Q: What does r²SCAN give for a neutral S vacancy in CdGaAsS (R3m) (S-rich)?
A: The defect formation energy without geometry optimisation is 3.68 eV and the Δμ<sub>tot</sub> is 0.0 μ_B.

Task: estimate the r²SCAN result for a disordered solid solution of AgIn<sub>0.1</sub>Al<sub>0.9</sub>O<sub>2</sub> (No. 166).
Answer: average In–O nearest-neighbor distance 2.13 Å and average Al–O nearest-neighbor distance 1.92 Å

Q: What does r²SCAN give for the (100) Gd3 O1 Zn1 surface (No. 221) (terminated by Gd<sub>2</sub>O over GdZn)?
A: The work function Φ is 2.76 eV.

Q: What does r²SCAN with HSE06 band edges give for La vacancy in LaBiO4 (C2/c) (remark: further charges may be stable)?
A: The (+/3+) thermodynamic transition level above the valence band edge is 1.23 eV, the (+/3+) thermodynamic transition level below the conduction band edge is 1.23 eV, the (-/+) thermodynamic transition level above the valence band edge is 1.39 eV, the (-/+) thermodynamic transition level below the conduction band edge is 1.06 eV, the (3-/-) thermodynamic transition level above the valence band edge is 2.33 eV and the (3-/-) thermodynamic transition level below the conduction band edge is 0.13 eV.

Q: What does HSE give for the Si–Ca complex (Si<sub>Y</sub>–Ca<sub>Y</sub>) in cubic yttria (No. 206)?
A: The magnetic moment (q = +1) is 1 μ_B, the magnetic moment (q = 0) is 0 μ_B and the magnetic moment (q = -2) is 0 μ_B.

Q: What does r²SCAN give for the (11-20) wurtzite boron arsenide surface (terminated by BAs over BAs, from the bulk band edges)?
A: The E<sub>vac</sub> − E<sub>VBM</sub> is 4.67 eV.

Q: What does PBE0 give for P on Si's site next to a vacancy of Si in HfSiO4 (I41/amd) (remark: P_Si–v_Si(-3) may not be converged; P_Si–v_Si(-5) has rearranged away from the named sites; P_Si–v_Si(-5) may not be converged; P_Si–v_Si can rearrange into a lower defect)?
A: The (5-/3-) thermodynamic transition level above the valence band edge is 6.94 eV.

Q: What does r²SCAN give for the (100) O16 Ru7 Ti1 surface (No. 71) (terminated by 4 O over TiRu<sub>7</sub>O<sub>8</sub>)?
A: The change in distance of the outermost O atoms from the slab midplane on relaxation is 0.00 Å.

Q: What does r²SCAN give for the C–B complex (C<sub>i</sub>–B<sub>C</sub>) in cubic diamond (carbon)?
A: The binding energy E<sub>b</sub> (positive means attraction) for (B<sub>C</sub>-C<sub>i</sub>) (q = 0) from B<sub>C</sub> (q = -1) + C<sub>i</sub> (q = +1) is 1.61 eV, the binding energy E<sub>b</sub> (positive means attraction) for (B<sub>C</sub>-C<sub>i</sub>) (q = -1) from B<sub>C</sub> (q = -1) + C<sub>i</sub> (q = 0) is 0.36 eV and the binding energy E<sub>b</sub> (positive means attraction) for (B<sub>C</sub>-C<sub>i</sub>) (q = -2) from B<sub>C</sub> (q = -1) + C<sub>i</sub> (q = -1) is -0.48 eV.

Task: estimate the r²SCAN result for the (311) half-Heusler ScPtSb surface (terminated by a half layer of Sc over Sb, from the bulk band edges).
Answer: E<sub>vac</sub> − E<sub>VBM</sub> 3.55 eV

Q: What does HSE give for Nb on Mo's site in MoTe2 (P-6m2) (site 2h at 1/3 2/3 0.32) (remark: further charges may be stable)?
A: The (-/0) thermodynamic transition level above the valence band edge is 0.27 eV and the (-/0) thermodynamic transition level below the conduction band edge is 1.01 eV.

Q: What does r²SCAN with HSE06 band edges give for N on Se's site in stannite Cu2CdSnSe4 (I-42m)?
A: The (-/0) thermodynamic transition level above the valence band edge is 0.04 eV and the (-/0) thermodynamic transition level below the conduction band edge is 0.57 eV.